DFT (PBEsol) predicts that Ba4SSe3 in R-3m has a D_calc of 4.963 g cm⁻³, an average nearest-neighbor distance of 3.238 Å, a lattice parameter along the a axis of 4.591 Å, a c-axis lattice parameter of 45.01 Å and an average distance from the Ba site to its 6 nearest neighbors of 3.247 Å.
r²SCAN+rVV10 gives 2H-NbSe2 (+1.5% (0001) biaxial strain) a density of states N(E) averaged over approximately EF ± 0.2 eV of 0.981 states/eV per atom, an energy relative to the unstrained structure of 6.073 meV per atom and a mean biaxial stress (tension positive) of 2.769 GPa.
HISS+SOC predicts that BaY2O4 in No. 227 has a bulk modulus K of 117 GPa.
DFT-LDA gives HfAuZn2 in F-43m an E_f of -0.33 eV atom⁻¹.
DFT (PBEsol) predicts that H4NiO2Br2 in No. 12 has a maximum site-projected spin moment of 1.471 Bohr magnetons.
DFT (PBEsol) gives ScTiAu2 in No. 123 a second-order elastic constant C12 of 118.6 GPa, a second-order elastic constant C13 of 122.5 GPa, a second-order elastic constant C33 of 165.6 GPa, a second-order elastic constant C44 of 53.35 GPa, a maximum site-projected spin moment of 0.465 Bohr magnetons and a direction-averaged Drude plasma frequency of 4.404 eV.
RS-DDH predicts that Rb2TaSI5 in I4mm has a theoretical bandgap of 2.55 eV.
PET-OMat-S (machine-learned potential) predicts that Ti2NbSn in Fm-3m has a lowest optical phonon frequency at Γ (imaginary shown as negative) of 147.5 cm-1.
PET-OMat-S (machine-learned potential) gives MgZnS2 in No. 33 (+1% (001) biaxial strain) an energy relative to the unstrained structure of 1.457 meV per atom and a mean biaxial stress (tension positive) of 1.076 GPa.
DFT (PBEsol) gives PbSiN2 in I-42d (remark: without LO-TO splitting) a top zone-centre optical mode of 949 cm-1.
r2SCAN meta-GGA predicts that K2Na2MgZn3P4 in No. 42 (uniaxial strain ε = +1% along [100]) has an energy relative to the unstrained structure of 0.527 meV per atom and a longitudinal stress in uniaxial tension (+) or compression (−) of 0.772 GPa.
TASK gives Hg3MgS2Se2 in No. 35 a theoretical minimum direct energy gap of 1.123 eV.
r2SCAN meta-GGA predicts that V4SnO2Se in No. 187 has a V/N of 13.1 Å3/atom.
r2SCAN meta-GGA predicts that HfTiInN in No. 164 has a ρab (phonon-limited, 300 K) of 28.16 μΩ-cm, a c-axis ρe-ph at 300 K of 75.33 μΩ-cm, an EPC constant λ of 0.375 and a 300 K electron mean free path of 7.145 nm.
PET-OMat-S (machine-learned potential) predicts that Ba2ReH7 in Cm (-0.8% biaxial strain in the (001) plane) has a V/N of 14.5 Å3/atom.
HISS+SOC gives TaNb2W3 in No. 123 a theoretical bandgap of 0.00 eV.
optB88-vdW predicts that CrZrWN3 in P3m1 has a V/N of 10.3 Å3/atom.
MACE-MPA-0 (machine-learned potential) predicts that MnPt5 in Cmmm (remark: without LO-TO splitting) has a top zone-centre optical mode of 199 cm-1.
DFT-LDA predicts that CsLiSnF6 in No. 149 has a theoretical bandgap of 5.35 eV.
PET-OMat-S (machine-learned potential) gives MgZn7S4Se4 in No. 156 a bulk modulus K of 60 GPa.
DFT-LDA gives Hg2Zn3S5 in No. 160 (uniaxial strain ε = +2% along [11-20]) a V/N of 21.1 Å3/atom.
DFT (PBEsol) gives SrAg6F8 in R-3 (+1.5% uniaxial strain along [1-100]) (remark: doubtful) a one-third of the trace of the high-frequency dielectric tensor of 4.156 and a polarization-averaged long-wavelength refractive index of 2.039.
DFT (PBEsol) predicts that CaHfO3 in R-3 has a V/N of 13.3 Å3/atom.
r2SCAN meta-GGA gives Ni3CuPt2 in C2/m a total magnetic moment per atom of 0.47 μB/atom.
r2SCAN meta-GGA predicts that ZrF4 in No. 43 has a static k value of 9.4.
r2SCAN meta-GGA gives ZnIn4As4S in R3m a V/N of 26.9 Å3/atom.
sX-LDA predicts that GeSi5 in No. 44 (uniaxially strained by +3% along [001], zero transverse strain) has a theoretical minimum direct energy gap of 1.384 eV.
HSE12s predicts that TaNb2SiC4 in P3m1 (at 4.5 GPa) has a density of states N(E) averaged over approximately EF ± 0.2 eV of 0.250 states/eV per atom.
r²SCAN+D3(BJ) predicts that Rb2PdF2IBr in No. 6 has a V/N of 27.2 Å3/atom.
r2SCAN meta-GGA gives KNaNb2O6 in No. 6 a lattice parameter along the a axis of 4.050 Å, a unit-cell edge length b of 3.941 Å, a c-axis lattice parameter of 7.975 Å, a D_calc of 4.486 g cm⁻³, an average nearest-neighbor distance of 2.038 Å and a conventional-cell β of 90.42 °. When K0.5Na0.5NbO3 (alloy, Amm2) is measured, the density is 4.46 g/cm³ (hot-pressed, dense ceramic).
CAM-B3LYP gives 1T-HfSe2 in P-3m1 (-1.5% uniaxial strain along [11-20], other dimensions held) a theoretical bandgap of 3.51 eV. Experimentally, unstrained HfSe2 (P-3m1) has a band gap of 1.13 eV.
DFT (PBEsol) predicts that HfW4Se10 in No. 164 (remark: doubtful: it includes the strain energy of another functional's geometry) has an E_f of -0.46 eV atom⁻¹.